First-principles data

Formula, Space group, System, Functional, θD from the mean sound velocity [K]
Mg₂BeCd₃Se₆, "P3m1, no. 156", -, DFT-r2SCAN, 207.9
Ni₈Sn₃, "C2/m, no. 12", -, DFT-PBEsol, 349.6
LiYbSe₂, "R3̄m, no. 166", -, DFT-HSE06, 251.8
VPt3, P63/mmc, -, MEAM (force field), 310.0
Pd₂AgSn, "P4/mmm, no. 123", fixed Pd₂CuSn cell, DFT-PBEsol, 315.8
Rb2SnH5F, I4mm, -, DFT-r2SCAN, 191.6
Ca2Ag, Pnma, -, PET-OMAD-S (machine-learned potential), 202.3
Ta₂Sn, "I4/mmm, no. 139", -, DFT-PBEsol, 315.6